DFT results

| Formula | Space group | Theory | Result |
|---|---|---|---|
| LaBi$_{3}$O$_{4}$Br$_{4}$ | Amm2 | r2SCAN+rVV10 | calculated E$_{g}$^dir (with SOC) 2.30 eV |
| Gd$_{2}$OSe$_{2}$ | Pnma | r2SCAN | n-type DOS effective mass 1.1 m_0; conduction-band effective DOS at 300 K 2.8e+19 cm⁻³; E(next same-spin CB) − E(lowest CB) 0.19 eV; hole eff. mass 1.3 m_0; m$_{h}$* (DOS) 1.3 m_0; VB effective density of states at 300 K 3.6e+19 cm⁻³ |
| lithium copper nickel fluoride (Li$_{2}$CuNiF$_{6}$) | P2$_{1}$/c | HSE06 | calculated band gap E$_{g}$ 4.5 eV |
| PbAl2I2Br6 | C2/m | r2SCAN+rVV10 | shear elastic modulus 4.0 GPa; modulus of elasticity 10.7 GPa; lateral contraction ratio ν 0.33; ρ$_{calc}$ 4.18 g/cm3; bulk modulus 9.3 GPa; Ranganathan–Ostoja-Starzewski anisotropy index 2.8 |
| V4MoFe | P4/mmm | r2SCAN | average volume per atom 13 Å³/atom |
| palladium zinc phosphide (Pd$_{8}$Zn$_{3}$P$_{2}$) | Cmmm | r2SCAN | formation energy from the elements -0.5 eV per atom |
| 2H-NbS$_{2}$ | P6$_{3}$/mmc | r2SCAN+rVV10 shifted to the HSE06 gap | calculated excess of the optical onset over the energy gap 0.10 eV; E$_{onset}$ (direct absorption, α = 10/μm) 0.66 eV; direct-transition absorption coefficient α(589 nm) 13 per μm; η$_{max}$ of an ideal 0.5 μm thick solar cell (direct transitions only) 15.2 % |
| lanthanum platinum oxide (LaPtO$_{3}$) | Pbcm | r2SCAN | EFG tensor eigenvalue V$_{zz}$ for La 7.48 ×10²¹ V/m²; electric field gradient asymmetry η at the lanthanum nucleus 0.72; absolute value of the nuclear quadrupole coupling constant of lanthanum 37.3 MHz; highest nuclear quadrupole resonance frequency of lanthanum 7.55 MHz |
| Ra2YV3O8 | Cmmm | r2SCAN+U | calculated band gap E$_{g}$ 0.2 eV |
| strontium magnesium silicide (SrMg$_{4}$Si$_{2}$) | P4$_{2}$/mnm | r2SCAN | intensity reflection coefficient at 450 nm 56 %; intensity reflection coefficient at 550 nm 57 %; intensity reflection coefficient at 633 nm 56 %; intensity reflection coefficient at 650 nm 56 % |
| calcium copper indium silicide (Ca$_{3}$CuIn$_{3}$Si$_{2}$) | P$\bar{6}$2m | r2SCAN | D(E$_{F}$) 0.19 per eV per atom |
| rhodium copper silicide (RhCuSi) | P4/nmm | r2SCAN | ε$_{2}$^inter(3 eV) 16; ε$_{2}$^inter(5 eV) 6.9 |
| ScPd$_{2}$Al intermetallic | P6$_{3}$/mmc | r2SCAN | average Bader volume of Sc 11.1 Å³; average Bader volume of Pd 23.9 Å³; average Bader volume of Al 9.0 Å³ |
| CsHf2(AsO4)3 | R-3c | r2SCAN | conduction-band effective mass 0.57 m_0 |
| yttrium iridium silver carbide (Y$_{2}$IrAgC) | P4/mmm | r2SCAN | ε$_{2}$^inter(3 eV) 12; ε$_{2}$^inter(5 eV) 6.0 |
| C17H10ClN3O2 | P-1 | r2SCAN+rVV10 | formation energy from the elements 0.0 eV per atom |
| CrFe$_{3}$Rh$_{6}$ intermetallic | P2$_{1}$/m | r2SCAN | maximum ρλ over the transport axes 24.6 ×10⁻¹⁶ Ω m²; degree of spin polarization of the current 2 % |
| strontium magnesium iridium oxide (Sr$_{2}$MgIrO$_{6}$) | Fm$\bar{3}$m | r2SCAN | energy separation to the next valence band of the same spin 0.36 eV |
| cesium potassium iridium oxide (Cs$_{2}$K$_{2}$IrO$_{6}$) | C2/m | r2SCAN | conduction-band effective mass 5.70 m_0 |
| L12 Pd3Sn | Pm-3m | r2SCAN | second-order elastic constant C$_{11}$ 230 GPa; second-order elastic constant C$_{12}$ 136 GPa; second-order elastic constant C$_{44}$ 73.8 GPa |
| MoPt2Cu | P4/mmm | r2SCAN | ⟨q$_{Bader}$⟩(Mo) 0.96 e; ⟨q$_{Bader}$⟩(Pt) -0.64 e; ⟨q$_{Bader}$⟩(Cu) 0.31 e |
| Sr6NiIn2 | P21/c | r2SCAN | net magnetic moment μ 0.0 μB/atom |
| BaCa$_{6}$O(PO$_{4}$)$_{4}$ | R$\bar{3}$m | r2SCAN | B/G 1.94; longitudinal elastic wave velocity (v$_{l}$) 6.88 km/s; transverse sound velocity 3.80 km/s; average acoustic velocity 4.24 km/s; Debye temperature θ$_{D}$ 537 K; κ$_{min}$ 1.5 W/(m K) |
| SrCa$_{2}$YPt intermetallic | P4/mmm | r2SCAN | minimum yttrium–platinum bond distance d$_{min}$ 2.73 Å; minimum calcium–platinum bond distance d$_{min}$ 2.88 Å; minimum strontium–calcium bond distance d$_{min}$ 3.97 Å |